When 2L-InOBr is calculated with r2SCAN+rVV10 (remark: this method failed a lab check: normal stiffness), the kn is 36.4 GPa/nm. We ran r2SCAN+rVV10 on 2L-HgBi2S4 (remark: this method failed a lab check: normal stiffness) and found that its kn is 106.6 GPa/nm. We ran r2SCAN+rVV10 on 2L-PdTeI2 (remark: this method failed a lab check: normal stiffness) and found that its kn is 36.2 GPa/nm. When 2L-CrOBr is calculated with r2SCAN+rVV10 (remark: this method failed a lab check: normal stiffness), the kn is 47.7 GPa/nm. When bilayer Bi2Se2S is calculated with r2SCAN+rVV10, the kn is 39.8 GPa/nm, the interlayer shear stiffness is 16.6 GPa/nm and the gap between the layers' outermost nuclei is 2.857 Å. We ran r2SCAN+rVV10 on bilayer WSe2 and found that its kn is 70.7 GPa/nm, its interlayer shear stiffness is 24.4 GPa/nm and its gap between the layers' outermost nuclei is 3.256 Å. We ran r2SCAN+rVV10 on 2L-BaSnF4 (remark: this method failed a lab check: normal stiffness) and found that its kn is 37.8 GPa/nm. We ran r2SCAN+rVV10 on bilayer AgIO3 (remark: this method failed a lab check: normal stiffness) and found that its kn is 133.5 GPa/nm.